Computed values

Within r2SCAN+rVV10, orthorhombic Ba2ZnSbSe5 (No. 36) is found to have a nearest neighbours (Zn–Se) of 2.38 Å, a nearest neighbours (Sb–Se) of 2.66 Å and a nearest neighbours (Ba–Se) of 3.17 Å.

monoclinic La3Zn4Al2 (No. 12) was studied in r2SCAN, where its nearest neighbours (Zn–Al) equals 2.59 Å and its nearest neighbours (La–Zn) equals 3.15 Å.

LiTlHfCl6 (P-31c) was studied in r2SCAN+rVV10, where its nearest neighbours (Hf–Cl) equals 2.46 Å, its nearest neighbours (Li–Cl) equals 2.54 Å and its nearest neighbours (Tl–Cl) equals 3.14 Å.

cubic YFe4In (No. 216) was studied in r2SCAN, where its nearest neighbours (Fe–Fe) equals 2.56 Å, its nearest neighbours (Fe–In) equals 3.01 Å and its nearest neighbours (Y–Fe) equals 3.01 Å.

orthorhombic Cs2Li2VTe4 (No. 21) was studied in r2SCAN+rVV10, where its nearest neighbours (V–Te) equals 2.57 Å, its nearest neighbours (Li–Te) equals 2.75 Å and its nearest neighbours (Cs–Te) equals 3.86 Å.

Within r2SCAN+rVV10, monoclinic AuGeTe4 (No. 12) is found to have a nearest neighbours (Au–Te) of 2.75 Å and a nearest neighbours (Ge–Te) of 2.87 Å.

orthorhombic NaCu3F6 (No. 65) was studied in r2SCAN+U, where its nearest neighbours (Cu–F) equals 1.90 Å and its nearest neighbours (Na–F) equals 2.42 Å.

orthorhombic Sr3In3Al2 (No. 63) was studied in r2SCAN, where its nearest neighbours (In–Al) equals 2.85 Å and its nearest neighbours (Sr–In) equals 3.41 Å.

Within r2SCAN, hexagonal Pr2Zn6Ge3 (No. 189) is found to have a nearest neighbours (Zn–Zn) of 2.48 Å, a nearest neighbours (Zn–Ge) of 2.51 Å and a nearest neighbours (Pr–Ge) of 3.15 Å.

Within r2SCAN+rVV10, SrHgGeSe4 (Ama2) is found to have a nearest neighbours (Ge–Se) of 2.33 Å, a nearest neighbours (Hg–Se) of 2.56 Å and a nearest neighbours (Sr–Se) of 3.16 Å.

Within r2SCAN, orthorhombic Sr3Rh2Zn2 (No. 57) is found to have a nearest neighbours (Rh–Zn) of 2.56 Å, a nearest neighbours (Sr–Rh) of 3.00 Å and a nearest neighbours (Sr–Zn) of 3.01 Å.

Within r2SCAN, orthorhombic Re3B (No. 63) is found to have a nearest neighbours (Re–B) of 2.21 Å.

triclinic KMn2PdBr8 (No. 2) was studied in r2SCAN+U+rVV10, where its nearest neighbours (Mn–Br) equals 2.44 Å, its nearest neighbours (Pd–Br) equals 2.48 Å and its nearest neighbours (K–Br) equals 3.52 Å.

Within r2SCAN, tetragonal Y2MgZn3Ga4 (No. 115) is found to have a nearest neighbours (Zn–Ga) of 2.38 Å, a nearest neighbours (Mg–Ga) of 2.62 Å and a nearest neighbours (Y–Zn) of 3.13 Å.

Within r2SCAN, La2PdAu3In4 (P-4m2) is found to have a nearest neighbours (Au–In) of 2.67 Å, a nearest neighbours (Pd–In) of 2.69 Å and a nearest neighbours (La–In) of 3.52 Å.

rhombohedral Gd3AmZr4O14 (No. 166) was studied in r2SCAN, where its nearest neighbours (Zr–O) equals 2.09 Å, its nearest neighbours (Gd–O) equals 2.28 Å and its nearest neighbours (Am–O) equals 2.33 Å.

Within r2SCAN, orthorhombic MgGa3Al2 (No. 65) is found to have a nearest neighbours (Ga–Al) of 2.78 Å and a nearest neighbours (Mg–Ga) of 2.86 Å.

Within r2SCAN, orthorhombic Gd3Co (No. 62) is found to have a nearest neighbours (Gd–Co) of 2.70 Å.

Within r2SCAN, tetragonal Ca2Ni3CuGa4 (No. 115) is found to have a nearest neighbours (Ni–Ga) of 2.35 Å, a nearest neighbours (Cu–Ga) of 2.41 Å and a nearest neighbours (Ca–Ni) of 3.12 Å.

Within r2SCAN+U+rVV10, monoclinic Cs2Co2Cl7 (No. 12) is found to have a nearest neighbours (Co–Cl) of 2.20 Å and a nearest neighbours (Cs–Cl) of 3.35 Å.

MgAuIn (P-62m) was studied in r2SCAN, where its nearest neighbours (Au–In) equals 2.79 Å and its nearest neighbours (Mg–Au) equals 2.96 Å.

trigonal KTlAu2Te2 (No. 164) was studied in r2SCAN+rVV10, where its nearest neighbours (Au–Te) equals 2.71 Å, its nearest neighbours (Tl–Au) equals 3.50 Å and its nearest neighbours (K–Te) equals 3.58 Å.

Within r2SCAN, cubic LiNbIrAl (No. 216) is found to have a nearest neighbours (Li–Al) of 2.66 Å, a nearest neighbours (Li–Nb) of 2.66 Å and a nearest neighbours (Nb–Ir) of 2.66 Å.

Within r2SCAN+rVV10, monoclinic K2Sc2ZrSe6 (No. 12) is found to have a nearest neighbours (Zr–Se) of 2.70 Å, a nearest neighbours (Sc–Se) of 2.71 Å and a nearest neighbours (K–Se) of 3.24 Å.